First-principles data

1. Ag2SnCl6 [No. 148]: vdW-DF3-opt1 (remark: doubtful) hole mass (harmonic mean over directions) 1.818 m_e